Calculated properties

We ran DFT (PBEsol) on the band of the wag of SiH2 bonded to C and Ge (mixed with the rock of CH3 bonded to Si; one mode per cell) at the reacting site after the step SiH3CH3(g) → SiH2CH3* + H* (at neighbouring atoms of two dimers in one row (bare Ge and bare Ge)) on clean (2 × 1) Si(001) surface (2.4 nm² per periodic cell) (remark: the product may have lower forms) and found that its harmonic vibrational frequency is 635 cm⁻¹.
When the band of the skeletal bend at C bonded to three C and N (mixed with the skeletal bend at Mo bonded to three N and O; rock of CH3 bonded to C; the 2nd highest in wavenumber of 3 such; one mode per cell) at the reacting site after the step O-H* + Mo(NtBu)2(NMe2)2 → O-Mo(NtBu)2(NMe2)* + HNMe2 on α-cristobalite SiO2(101) with 4.9 single silanols per nm² (1.6 nm² cell) is calculated with DFT (PBEsol) (remark: such values missed their lab check in r2SCAN+rVV10; the product may have lower forms), the harmonic vibrational frequency is 448 cm⁻¹.